Task: estimate the DFT (r2SCAN) result for ThPb (I4_1/amd).
Answer: computed electronic band gap 0.00 eV

Q: What does DFT (r2SCAN) give for La2Pt4AuSi3 (P-4m2)?
A: The computed electronic band gap is 0.00 eV.